Simulation summary

According to PBEsol, zinc grain-boundary diffusion along the CSL Σ5 (310)[001] symmetric tilt boundary in face-centred cubic copper (remark: the same calculation in r2SCAN missed its lab check; may depend on the cell's width) has an Em of the Zn interstitial/interstitialcy along [1-30] of 0.83 eV.